Calculated properties

| Crystal | Space group | Method | a-axis lattice constant [Å] | Unit cell dimension c [Å] |
|---|---|---|---|---|
| Lu2CdS4 | I41/amd | GGA-PBEsol | 7.745 | 10.95 |